DFT results

Formula & Symmetry & Functional & Remark & Result \\
\hline
FeCoAl$_{3}$ & No. 99 & DFT-r2SCAN & - & density ρ 5.27 g/cc; energy of cohesion 4.35 eV atom⁻¹; density of states at the Fermi energy 0.313 per eV per atom \\
Ni3Pd5Ag & Cmmm & DFT-r2SCAN & the magnetic order is undecided & largest atomic magnetic moment 1.10 μB; volume magnetization μ$_{0M}$ 0.35 T; magnitude of the spin polarisation P at the Fermi energy 59 %; min(E$_{non}$-FM) − E$_{FM}$ 2 meV per magnetic atom \\
Pb$_{5}$HfO$_{8}$ & No. 18 & r²SCAN+rVV10 & - & density ρ 8.95 g/cc; energy of cohesion 4.97 eV atom⁻¹ \\
TiNb2O4 & Amm2 & r²SCAN+U & - & density ρ 5.89 g/cc; E$_{hull}$ (compound itself excluded from the hull) 46 meV atom⁻¹; density of states at the Fermi energy 0.11 per eV per atom \\